formula; space group; case; functional; remark; result
MgCuAs; P63mc, no. 186; -; HSEsol; doubtful; calculated direct band gap 0.911 eV
Pt2CdZnMg2O8; Imm2, no. 44; +1% uniaxial strain along [010], other dimensions held; DFT (r2SCAN); -; "lowest zone-center optical phonon frequency (negative if imaginary) 111.2 cm⁻¹; orientationally averaged electronic relative permittivity εr,∞ 4.966; n_avg (long-wavelength limit, mean over directions) 2.228"